Simulation summary

According to r2SCAN+rVV10, C9H9N3O6RbS2V [No. 2] has a net magnetic moment of 0.00 μB per atom. At the r2SCAN+U level, PuFeHgO6 [No. 163] shows a net magnetic moment of 0.67 μB per atom. According to r²SCAN, AuCoHf4P2 [No. 6] has a net magnetic moment of 0.00 μB per atom. According to r2SCAN+U, Pu2ScCaO8 [No. 3] has a net magnetic moment of 0.42 μB per atom. According to r²SCAN, Al2Ni6Gd3 [No. 229] has a net magnetic moment of 2.04 μB per atom. According to r²SCAN, Sc12C5O [C2/m] has a net magnetic moment of 0.06 μB per atom. According to r²SCAN, MnInTiSe3 [P21/m] has a net magnetic moment of 0.00 μB per atom. At the r²SCAN level, Cu2FeSc8 [No. 12] shows a net magnetic moment of 0.00 μB per atom. According to r²SCAN, Pd2MnSc [No. 225] has a net magnetic moment of 1.13 μB per atom. At the r²SCAN level, Mn2SiB2 [No. 65] shows a net magnetic moment of 0.00 μB per atom. At the r²SCAN level, In5Sc4Ca [No. 123] shows a net magnetic moment of 0.07 μB per atom. According to r²SCAN, MnGd2N3 [No. 71] has a net magnetic moment of 0.00 μB per atom.